DFT results

Compound & Symmetry & Functional & Volume [Å³ per atom] \\
\hline
GaYBN$_3$ & Cmcm & rev-vdW-DF2 & 11.4 \\
Mg$_6$Zn$_2$CN & P4/mmm & DFT (PBE) & 16.5 \\